HfPd$_2$Rh [No. 123] / DFT (r2SCAN) / elastic tensor component C$_{11}$ 302 GPa / elastic tensor component C$_{12}$ 175 GPa / elastic tensor component C$_{13}$ 155 GPa / elastic tensor component C$_{33}$ 306 GPa / elastic tensor component C$_{44}$ 116 GPa / elastic tensor component C$_{66}$ 122 GPa
CoNdSi$_2$ [No. 63] / DFT (r2SCAN) / elastic tensor component C$_{11}$ 194 GPa / elastic tensor component C$_{12}$ 85.4 GPa / elastic tensor component C$_{13}$ 66.7 GPa / elastic tensor component C$_{22}$ 227 GPa / elastic tensor component C$_{23}$ 94.4 GPa / elastic tensor component C$_{33}$ 222 GPa
Bi$_2$GaIn [No. 12] / r2SCAN+rVV10 / elastic tensor component C$_{46}$ 1.6 GPa
La$_4$P$_3$Se [No. 65] / r2SCAN+rVV10 / elastic tensor component C$_{11}$ 137 GPa / elastic tensor component C$_{12}$ 26.6 GPa / elastic tensor component C$_{13}$ 71.6 GPa / elastic tensor component C$_{22}$ 183 GPa / elastic tensor component C$_{23}$ 26.6 GPa / elastic tensor component C$_{33}$ 138 GPa
Co$_6$Fe$_5$Zn [No. 71] / DFT (r2SCAN) / elastic tensor component C$_{44}$ 153 GPa / elastic tensor component C$_{55}$ 76.6 GPa / elastic tensor component C$_{66}$ 155 GPa
marcasite-type FeP$_2$ [No. 58] / DFT (r2SCAN) / elastic tensor component C$_{44}$ 115 GPa / elastic tensor component C$_{55}$ 215 GPa / elastic tensor component C$_{66}$ 211 GPa
SSe$_2$Sn$_6$Te$_3$ [No. 12] / r2SCAN+rVV10 / elastic tensor component C$_{46}$ 21.7 GPa
Cu$_5$La$_2$Rh$_5$ [No. 47] / DFT (r2SCAN) / elastic tensor component C$_{44}$ 50.7 GPa / elastic tensor component C$_{55}$ 49.7 GPa / elastic tensor component C$_{66}$ 67.3 GPa